First-principles data

| formula | theory | remark | distance to the nearest Au atom (at the step's foot) [Å] | Bader charge (at the step's foot) [e] | magnitude of its Hirshfeld spin moment (at the step's foot) [μB] |
|---|---|---|---|---|---|
| Ir adatom at a close-packed Au(100) step | r2SCAN+rVV10 | the adatom is metastable, as it's lower once it enters or rearranges the surface; functionals disagree on its spin | 2.61 | 0.02 | 1.02 |